Calculated properties

Si3CGe2 in P3m1 by DFT-PBE => compression modulus 87 GPa
PbO2 (lead(IV) oxide), atomically thin sheet by SevenNet-l3i5 (machine-learned potential) => average in-plane Young's modulus Y_2D 59.51 N/m
Ir11Ni in P-6m2 by PET-OMAD-S (machine-learned potential) => average volume per atom 14 Å³ per atom
Co3PdGeSi3 in R3 by DFT-PBE => average volume per atom 12 Å³ per atom